Simulation summary

According to r²SCAN, hexagonal MgNiPt2B (P-62m) has a heat of formation of -0.49 eV/atom.